Calculations on Gd2MgZrO6 [Ibca] with HSE06 yield a maximum on-site magnetic moment of 6.86 μ_B, a volume magnetization μ0M of 0.00 T and an energy change from FM to the most stable non-FM ordering of -2 meV per magnetic atom.